CdZn4Se2Te3 in R3m, (11-20) surface, 8.4 Å film
functional: HSE06
surface energy: 0.2 J m-2

InNiO3 in R3c, (11-20)-oriented surface, 5.2 Å thick layer
functional: PET-OMat-S (machine-learned potential)
surface energy: 0.9 J m-2

MnFe7 in I4/mmm, (100)-oriented surface, 5.9 Å thick layer
functional: vdW-DF2
remark: doubtful: it includes the strain energy of another functional's geometry
surface energy: 2.3 J m-2

Sr2Ni4GeSi in P-3m1, (10-10)-oriented surface, 7.0 Å thick layer
functional: HSE06
remark: doubtful: it includes the strain energy of another functional's geometry
surface energy: 1.4 J m-2

Au7Ag6 in R-3m, (10-11)-oriented surface, 13.9 Å thick layer
functional: vdW-DF-C09
remark: doubtful: it includes the strain energy of another functional's geometry
surface energy: 1.3 J m-2

La2Mo2C3 in C2/m, (010)-oriented surface, 5.1 Å thick layer
functional: PBEsol
surface energy: 1.8 J m-2

SrPd2ZnAl in I-4m2, (100) surface, 6.3 Å film
functional: r2SCAN+D3(BJ)-ATM
surface energy: 1.2 J m-2

Ti3ZnAl in Cmcm, (001)-oriented surface, 7.8 Å thick layer
functional: MS-PBEl
remark: doubtful: it includes the strain energy of another functional's geometry
surface energy: 1.9 J m-2

Ti3W3Al2 in R32, (10-10)-oriented surface, 10.2 Å thick layer
functional: optB88-vdW
remark: doubtful: it includes the strain energy of another functional's geometry
surface energy: 2.3 J m-2

TaAu2Cu in P4/mmm, (110) surface, 4.1 Å film
functional: HSE06
remark: doubtful: it includes the strain energy of another functional's geometry
surface energy: 1.6 J m-2

Mo2C (dimolybdenum carbide) in R-3m, (11-20)-oriented surface, 8.9 Å thick layer
functional: r2SCAN+SOC
surface energy: 3.3 J m-2

HfNb2MoC4 in C2/m, (010)-oriented surface, 7.9 Å thick layer
functional: HSE06
remark: doubtful: it includes the strain energy of another functional's geometry
surface energy: 3.2 J m-2